First-principles data

Formula, Symmetry, System, Functional, Remark, Result
NiCu5, "C2/m, no. 12", "biaxially strained by +2% in the (001) plane, cell otherwise fixed", TPSS, -, density of states within about 0.2 eV of the Fermi energy 0.424 states/eV per atom
CoNiGeSi, "Pmm2, no. 25", "biaxially strained by -3% in the (100) plane, cell otherwise fixed", optB86b-vdW, doubtful: it relaxed to a cell whose proportions differ from the given one's by over 8%, density of states within about 0.2 eV of the Fermi energy 0.528 states/eV per atom; avg. Fermi velocity v_F 3.238 10⁵ m/s; ΔE vs. the undeformed cell 29.10 meV/atom; average in-plane stress (tensile positive) -13.77 GPa
SnMoTe4, P3m1, -, LDA, -, density of states within about 0.2 eV of the Fermi energy 0.655 states/eV per atom
SnHgSeTe, "Pmm2, no. 25", +4.5% uniaxial strain parallel to [010], PBE+SOC, -, "density of states within about 0.2 eV of the Fermi energy 0.196 states/eV per atom; avg. Fermi velocity v_F 6.164 10⁵ m/s; σ (uniaxial, tension positive) 3.134 GPa"